Computed values

## rock-salt CaO in Fm-3m
HSE06 results
calculated VBM–CBM gap: 5.3 eV
observed: band gap 7.0 eV

## trigonal ZrSn2S3Se3 in P3m1, No. 156, +1% (0001) biaxial strain
DD-r²SCANH results
calculated VBM–CBM gap: 1.6 eV

## Sr3ZnGa3Si2 in P-62m
HISS results
calculated VBM–CBM gap: 0.0 eV

## rhombohedral CSbO3 in R-3m, No. 166, with the lattice vectors of CBiO3
LDA results
calculated VBM–CBM gap: 1.4 eV

## tetragonal Zr2Ge in I4/mcm, No. 140
LDA results
calculated VBM–CBM gap: 0.0 eV

## GaAl3P2As2 in Pmm2, at 4.5 GPa
HSE06 results
calculated VBM–CBM gap: 2.0 eV

## orthorhombic Er2Ni2Sn in Immm, No. 71, with the lattice vectors of Y2Ni2Sn
HSE06 results
calculated VBM–CBM gap: 0.0 eV

## cubic boron nitride, uniaxial strain ε = -1% along [111]
non-SCC DFTB (tight binding) results
calculated VBM–CBM gap: 8.9 eV
observed: unstrained BN (cubic, F-43m): band gap 6.4 eV

## Nb6CN2 in P312
vdW-DF3-opt2 results
calculated VBM–CBM gap: 0.0 eV

## cubic TaCr2Mn in F-43m, No. 216
AM05 results
calculated VBM–CBM gap: 0.0 eV

## orthorhombic ScGeSe3 in Cmc2_1, No. 36, +1% (010) biaxial strain
HSE06 results
calculated VBM–CBM gap: 0.0 eV

## tetragonal HgZnTe2 in I-42d, No. 122, pressure: 4.5 GPa
LDA results
calculated VBM–CBM gap: 0.4 eV